First-principles data

crystal  case  functional  remark  result
a-Si3N4 (NH2 areal density = 4.3 nm⁻², NH areal density = 4.3 nm⁻²)  etch step (*N)2(*NH)Si(NH2) + HF(g) + H2O(g) → (*N)2(*NH)SiF + H2O(g) + NH3(g) (HF replacing NH2, with H2O as the proton's relay), scission of the 1.71 Å bond at the Si with starting Si-N bonds of 1.71, 1.71, 1.81 and 1.85 Å, in-plane cell area 1.16 nm²  HSE06-D3(BJ)//r²SCAN+rVV10  its edge-sharing tetrahedra may be unusually reactive; one patch of a glass that a learned potential made; one site of one small amorphous model; the surface is metastable, as it has a lower form  calculated thin-slab band gap including surface states after the reaction step and removal of any gaseous product 4.54 eV; slab HOMO energy vs. vacuum after reaction, with any gas-phase product removed -5.39 eV; E_LUMO − E_vac of the slab (after the step, any gaseous product desorbed) -0.85 eV
amorphous SiO2 surface with 4.1 OH groups per square nanometer  reaction O-H* + O-PO(OMe)2* → (O)2PO(OMe)* + MeOH (later ligand exchange; following O-H* + PO(OMe)3 → O-PO(OMe)2* + MeOH; the grafted P is bonded to one O of the surface), A_cell = 1.45 nm²  HSE06-D3(BJ)//r²SCAN+rVV10  one patch of a glass that a learned potential made  calculated thin-slab Eg including surface states prior to reaction 7.28 eV; position of the slab's highest filled level on the vacuum scale prior to the reaction step -8.69 eV; slab ε_LUMO referenced to the vacuum level (before reaction) -1.41 eV; calculated HOMO–LUMO gap of the thin slab at the TS (including surface states) 6.49 eV; calculated thin-slab band gap including surface states after the reaction and removal of any gaseous product 7.23 eV; slab HOMO energy vs. vacuum after reaction (any gas-phase product removed) -8.68 eV
Ge(111), with one H on each top Ge atom  etch step (*Ge)Si(OH)3 + HF(g) → *GeH + SiF(OH)3(g) (HF breaking the last Si-Ge back bond), 1.25 nm² cell  HSE06-D3(BJ)//r²SCAN+rVV10  its k-points omit Γ, so the gap may be too wide  calculated Eg of the thin slab before reaction, surface states included 1.82 eV; vacuum-referenced highest occupied eigenvalue of the slab prior to the step -4.78 eV; position of the slab's lowest empty level prior to reaction, with the vacuum level set to zero -2.96 eV; calculated HOMO–LUMO gap of the thin slab at the transition state, including surface states 1.83 eV; calculated thin-slab band gap including surface states after the reaction step and removal of any gaseous product 1.82 eV; slab HOMO energy vs. vacuum after reaction, with any gas-phase product removed -4.87 eV